Simulation summary

r2SCAN meta-GGA predicts that a neutral N interstitial in CaHf3N4 (P63/mmc) (48-atom cell) has a largest shift of a host atom of 0.773 Å.